We ran ωB97M-V/C-PCM//B3LYP-D4 on the aqueous cleavage of the Ge-O bond of Ge(GeH3)2(OH)-OGeH3 (a cluster model of germanium's native oxide) by H2O2 (keeping its O-O bond) (3 further explicit waters, etchant at 1 mol/L, associative path) (remark: this method missed its lab check; in ωB97M-V/SMD it lies below a neighboring minimum, so is no barrier from that side) and found that its Gibbs free energy of the first transition state (Ge-O bond formation and 2 H transfers) relative to the separated reactants at 25 °C is 91.8 kJ/mol and its Gibbs energy ΔG of transition state 2 (transfer of hydrogen) relative to the infinitely separated reactants at 25 °C is 88.4 kJ/mol.

We ran ωB97M-V/SMD//B3LYP-D4 on the Ge-S bond-breaking step in wet etching of GeS₂ (modeled by the GeH₂(OH)-SGeH₃ cluster) by liquid water (3 further explicit waters, in pure water, associative path) (remark: this method missed its lab check; in ωB97M-V/SMD it lies below a neighboring minimum, so is no barrier from that side) and found that its Gibbs free energy of the first transition state (Ge-O bond formation and 2 H transfers) relative to the separated reactants at 25 °C is 88.5 kJ/mol.